Computed values

w-GaN(0001) capacitor with MoO₂-terminated SrMoO₃(001) electrodes under short-circuit boundary conditions, 8 cation planes thick, cubic perovskite SrMoO3 strained to fit the film, abrupt single-domain model, at the interface that the polarization points toward by r2SCAN+rVV10 (remark: not checked against measurements) → areal density of contacts from the film's Ga to the electrode's O 5.1 per nm², shortest length of contacts from the film's Ga to the electrode's O 1.93 Å, mean length of contacts from the film's Ga to the electrode's O 1.95 Å, areal density of contacts from the film's Ga to the electrode's Mo 16.5 per nm², shortest length of contacts from the film's Ga to the electrode's Mo 2.53 Å, mean length of contacts from the film's Ga to the electrode's Mo 2.93 Å